Calculated properties

Compound, Symmetry, Theory, Remark, Result
cubic IrRe3, "Pm-3m, cubic", WC, -, volume per atom 14.5 Å³ per atom
orthorhombic Ni4Mn3Cu, "Fmm2, orthorhombic", r2SCAN+rVV10, doubtful: it includes the strain energy of another functional's geometry, formation energy -0.08 eV per atom